Benchmark for Ruddlesden-Popper BaLa2Fe2O7

Lattice constant a
- expt.: 3.95 Å (tetragonal, approximate value)
- calculated, PBE+U: 3.979 Å